Simulation summary

Q: What does DFT-HSE06 give for a neutral antimony vacancy (V(Sb)) (site 3 of 3) in ordered In0.8Al0.2P0.4Sb0.6 (P1) (supercell size: 30 atoms, reference: pure elements) (remark: doubtful: it includes the strain energy of another functional's geometry)?
A: The formation energy is 2.84 eV.

Task: estimate the DFT-r2SCAN result for a neutral nitrogen vacancy (V(N)) in CoCNO2H5Cl2 (C2/c) (supercell size: 48 atoms, reference: pure elements) (remark: doubtful: it includes the strain energy of another functional's geometry).
Answer: formation energy 3.85 eV

Task: estimate the DFT-r2SCAN result for a neutral palladium vacancy (V(Pd)) in PtPdNi4 (F-43m) (supercell size: 24 atoms, reference: pure elements).
Answer: formation energy 1.66 eV

Q: What does PET-OMat-S (machine-learned potential) give for neutral antisite cadmium on the germanium sublattice (Cd(Ge)) in SrCd2Ge2 (I4/mmm) (supercell size: 25 atoms, reference: pure elements)?
A: The formation energy is -0.05 eV.

Task: estimate the optB88-vdW result for a neutral C interstitial in Ba2MgPd4Sb3 (P-4m2) (30-atom cell, from the pure elements) (remark: doubtful: it includes the strain energy of another functional's geometry).
Answer: formation energy 3.26 eV

Q: What does DFT-r2SCAN give for a neutral rhodium vacancy (V(Rh)) (5-fold site) in BaRh6Ge4 (P-6m2) (supercell size: 33 atoms, reference: pure elements)?
A: The formation energy is 1.89 eV.

Q: What does r2SCAN+SOC give for neutral carbon at an interstitial site (C(i)) in Mg4YCu2 (R-3m) (supercell size: 28 atoms, reference: pure elements) (remark: doubtful: it includes the strain energy of another functional's geometry)?
A: The formation energy is 0.78 eV.

Task: estimate the DFT-PBEsol result for neutral antisite antimony on the cobalt sublattice (Sb(Co)) in Co4SnSb12 (Im-3) (supercell size: 34 atoms, reference: pure elements) (remark: doubtful).
Answer: formation energy 3.28 eV

Task: estimate the DFT-PBEsol result for a neutral magnesium vacancy (V(Mg)) in MgAg2TeSe4 (Imma) (supercell size: 32 atoms, reference: pure elements).
Answer: formation energy 2.86 eV

Task: estimate the AM05 result for a neutral Si vacancy in La2InSi2 (P4/mbm) (30-atom cell, from the pure elements) (remark: doubtful: it includes the strain energy of another functional's geometry).
Answer: formation energy 1.53 eV

Q: What does rev-vdW-DF2 give for a neutral native cadmium interstitial (Cd(i)) in CdPd3O4 (Pm-3n) (supercell size: 32 atoms, reference: pure elements) (remark: doubtful: it includes the strain energy of another functional's geometry)?
A: The formation energy is 5.50 eV.

Task: estimate the DFT-r2SCAN result for a neutral magnesium vacancy (V(Mg)) (12-fold site) in Ba2Mg17 (R-3m) (38-atom simulation cell, Ba-rich chemical potentials).
Answer: formation energy 1.03 eV

Task: estimate the DFT-r2SCAN result for a neutral zinc vacancy (V(Zn)) (site 3 of 3) in Hf6CuZn5 (C2/m) (supercell size: 24 atoms, reference: pure elements).
Answer: formation energy 2.01 eV

Task: estimate the DFT-PBEsol result for a neutral aluminum vacancy (V(Al)) (next to 5 Al, 1 Nb, 4 Ni and 4 Ru) in Nb2Ru3Ni3Al4 (P1) (supercell size: 36 atoms, reference: pure elements) (remark: doubtful: it relaxed to a cell whose proportions differ from the given one's by over 8%).
Answer: formation energy 2.86 eV

Task: estimate the DFT-PBEsol result for a neutral Sc-on-Au antisite in Sc5Pd2Au (I4/mcm) (32-atom cell, from the pure elements).
Answer: formation energy 2.29 eV

Q: What does DFT-HSE06 give for a neutral titanium vacancy (Vac(Ti)) (next to 1 Ge and 4 Si) in ordered TiVGe0.5Si0.5 (P4mm) (supercell size: 24 atoms, reference: pure elements) (remark: doubtful: it includes the strain energy of another functional's geometry)?
A: The formation energy is 4.40 eV.